Calculated properties

When the reaction O-H* + Hf(MeCp)2Me2 → O-Hf(MeCp)Me2* + MeCpH (Hf(MeCp)2Me2 = dimethylbis(methylcyclopentadienyl)hafnium) on methylated a-SiO2 (SiOCH model) with 2.8 Si-CH3 and 1.4 OH per nm² (1.45 nm² periodic slab model) is calculated with ωB97M-V//r2SCAN+rVV10 (remark: r2SCAN+rVV10 missed its lab check on barriers; one patch of a glass that a learned potential made; the slab may have a lower form), the activation energy from the adsorbed state is 1.44 eV and the ΔE‡ relative to the separated reactants is 0.55 eV.